Calculated properties

Calculations on MgFe6Ge6 [P6/mmm] with DFT-r2SCAN yield a net magnetic moment μ of 0.0 μB per atom.

Calculations on Ca5Rh [Pnma] with r2SCAN+rVV10 yield a net magnetic moment μ of 0.0 μB per atom.

Calculations on Bi2LaLi [P4/nmm] with DFT-r2SCAN yield a net magnetic moment μ of 0.0 μB per atom.

With DFT-r2SCAN, we obtain for NOZr3 [R-3] a net magnetic moment μ of 0.0 μB per atom.